Computed values

Q: What does PBEsol give for HfTiO4 (hafnium titanate) in P21?
A: The lattice constant a is 4.844 Å, the lattice constant b is 4.936 Å, the lattice constant c is 5.092 Å, the density is 7.920 g/cm³, the mean distance to the nearest neighbour is 1.965 Å and the β of the conventional cell is 90.11 °.
As measured, HfTiO4 (Pbcn) has a density of 7.21 g/cm³.

Task: estimate the LAK result for Ge on the As site (site 2 of 5) in In7P2As5 in R3m (20% Ge) (remark: doubtful).
Answer: net spin moment of the cell 0.313 μB and largest spin moment on one atom 0.117 μB

Q: What does r²SCAN give for the (010) face of IrPtSi2 in P21/m (7.1 Å film)?
A: The work function is 4.93 eV.

Task: estimate the r²SCAN result for a neutral Zn self-interstitial in Mg2CdZnO4 in P3m1 (32-atom cell, from the pure elements).
Answer: defect formation energy 2.26 eV

Q: What does PBEsol give for PtNiCu2 in C2/m?
A: The density of states within about 0.2 eV of the Fermi level is 0.632 states/eV per atom.

Task: estimate the LDA result for the (010) face of MoGeSi in Fdd2 (6.6 Å film) (remark: doubtful: it includes the strain energy of another functional's geometry).
Answer: surface energy 1.90 J/m²

Task: estimate the PBE result for ZnSnO3 (zinc metastannate) in R32.
Answer: elastic constant C33 230.8 GPa, elastic constant C44 46.80 GPa, Poisson's ratio (Hill average) 0.350, longitudinal speed of sound in a polycrystal 5.815 km/s, transverse speed of sound in a polycrystal 2.792 km/s and elastic Debye temperature 409.3 K

Task: estimate the PBE result for Mn2SiGe in P21.
Answer: density of states within about 0.2 eV of the Fermi level 0.688 states/eV per atom, spin polarisation near the Fermi level -42.96 % and largest spin moment on one atom 1.123 μB